Calculated properties

Compound	Space group	Case	Functional	Result
VZr₂NbO₈	Cmm2	-	r2SCAN	D(E) averaged from about 0.4 eV below to about 0.4 eV above E_F 0.259 states/eV per atom; near-E_F spin polarization 99.98 %; largest on-site spin moment 1.798 μB
Nb3Mo2Rh	Cmmm	-	MACE-MPA-0 (machine-learned potential)	ΔE_f -0.22 eV per atom
Co2Sn3	P-4c2	+1% biaxial strain in the (001) plane	PBEsol	mean atomic volume 17.7 Å³/atom
NiAgIn₂	P2₁/m	-	r2SCAN	ΔE_f 0.00 eV per atom
Ag2Sn2SiGeSe8	C2	-	r2SCAN	shortest Ge–X distance (X in the first shell) 2.369 Å; longest Ge bond length in the first coordination shell 2.373 Å
Mg₄IrPtAl₂	P-6m2	under 6 GPa pressure	HSE06	D(E) averaged from about 0.2 eV below to about 0.2 eV above E_F 0.327 states/eV per atom
Pd₂PtAuZn	Cmcm	-	r2SCAN	density 14.78 g/cc; mean nearest-neighbour distance 2.679 Å; a-axis lattice constant 4.055 Å; unit-cell parameter b 18.34 Å; c lattice constant 4.052 Å; average distance from the Pt site to its 12 nearest neighbors 2.846 Å
Zr4TaC5	I4/m	-	PBEsol	softest optical mode frequency at q = 0 (negative if unstable) 152.7 cm-1